amorphous-phase InGaZnO4, O atom (bonded to 2 In and 1 Ga; to 2 In, 1 Ga and 1 Zn without the defect; 2.52 Å from the defect) at an O vacancy holding one H (charge -1; as H on metal; the missing O was bonded to 2 Ga and 1 Zn; nearest metals In at 2.0 Å, In at 2.1 Å, In at 2.4 Å, Ga at 2.8 Å and Ga at 3.5 Å)
functional: r2SCAN
remark: such values missed their lab check; a learned potential made the glass; it may ionize in a larger cell; metals trap two of the electrons, and in HSE06 such forms are almost never as stable as charge +1
¹⁷O quadrupolar coupling constant C_Q: 5.49 MHz
EFG asymmetry parameter η: 0.72

amorphous InGaZnO_x (In/Ga/Zn molar ratio 5/1/6), O atom (bonded to 3 Zn; 3.35 Å from the defect) at interstitial H (charge -1; as a hydroxyl; nearest metals Zn at 2.3 Å, Zn at 2.4 Å, Zn at 2.8 Å, Zn at 2.8 Å and In at 2.8 Å)
functional: LAK on r2SCAN geometries
remark: such values missed their lab check; a learned potential made the glass; it may ionize in a larger cell; metals trap two of the electrons, and in HSE06 such forms are almost never as stable as charge +1; includes a lasting rearrangement of the glass
¹⁷O quadrupolar coupling constant C_Q: 3.86 MHz

amorphous InGaZnO_x (In/Ga/Zn molar ratio 2/1/2), O atom (bonded to 2 In, 1 Ga and 1 Zn; 3.05 Å from the defect) at an O vacancy holding two H (charge 0; as two H on metals; the missing O was bonded to 3 In and 1 Ga; nearest metals Ga at 1.9 Å, In at 2.3 Å, In at 2.6 Å, In at 2.6 Å and Ga at 3.3 Å)
functional: r2SCAN
remark: such values missed their lab check; a learned potential made the glass
¹⁷O quadrupolar coupling constant C_Q: -2.88 MHz
EFG asymmetry parameter η: 0.35

amorphous InGaZnO_x (In/Ga/Zn molar ratio 4/2/3), O atom (bonded to 2 In and 1 Ga at 1.84 to 2.13 Å), melt-quench model no. 2, without defects
functional: r2SCAN
remark: such values missed their lab check; a learned potential made the glass
¹⁷O quadrupolar coupling constant C_Q: 4.75 MHz
EFG asymmetry parameter η: 0.79

amorphous InGaZnO_x (In/Ga/Zn molar ratio 1/3/2), O atom (bonded to 2 Ga and 2 Zn; 3.80 Å from the defect) at interstitial H (charge -1; as H on metal; nearest metals In at 1.8 Å, Zn at 2.2 Å, Zn at 2.9 Å, Zn at 2.9 Å and Ga at 3.1 Å)
functional: r2SCAN
remark: such values missed their lab check; a learned potential made the glass; usually not the lowest form at this charge; includes a lasting rearrangement of the glass
¹⁷O quadrupolar coupling constant C_Q: 3.97 MHz
EFG asymmetry parameter η: 0.89